DFT results

MoZrTa₂C₂ (P3m1, #156) was studied in r2SCAN, where its cell volume per atom equals 14.1 Å³ per atom.
Within HSEsol, cubic ZrPbO₃ is found to have a theoretical energy band gap of 3.39 eV.
ordered WSe₁.₅Te₀.₅ (P-3m1, #164) was studied in rev-vdW-DF2, where its orientationally averaged effective hole mass (harmonic average) equals 1.057 m0 and its relative energy vs. the P3m1 ordering with 6% heteroatomic pairs equals 1.252 meV/atom.
Pt₂NCl (P-4m2, #115) ((001) biaxial strain, ε = -0.8%) was studied in PBE, where its ΔE vs. the undeformed cell equals 1.048 meV/atom and its mean in-plane stress (negative in compression) equals -1.185 GPa.
Within LDA (VWN), 2H-MoTe2 (P63/mmc) (remark: doubtful: it includes the strain energy of another functional's geometry) is found to have a relative total energy (P21/m phase taken as zero) of -18.73 meV/atom.
Within PBEsol, NiSb (Fm-3m, #225) is found to have a theoretical energy band gap of 0.00 eV.
Within PBE, SnCuAg₂ (P2₁/m, #11) ((001) biaxial strain, ε = +1.2%) is found to have a cell volume per atom of 17.9 Å³ per atom.
Within PBE, Al4P3Sb (R3m) (+2% uniaxial strain along [0001]) is found to have a cell volume per atom of 23.2 Å³ per atom.
Within PET-OMAD-S (machine-learned potential), Ag₂SeBr₆ (Fm-3m, #225) is found to have a cell volume per atom of 26.9 Å³ per atom.
Cd3Mg4S4Se3 (R3m) (+1.2% biaxial strain in the (11-20) plane) was studied in PBEsol, where its ΔE vs. the undeformed cell equals 1.718 meV/atom and its mean in-plane stress (negative in compression) equals 1.006 GPa.
Within PBE+D3(BJ), ordered MoS₁.₅Se₀.₅ (Pmm2, #25) (remark: doubtful) is found to have a conduction-band effective mass of 0.74 m0.
Within MS2, ordered Ge₀.₅Si₀.₅O₂ (I-4, #82) (-3% strain applied along the [100] axis) is found to have a conduction-band effective mass of 0.54 m0.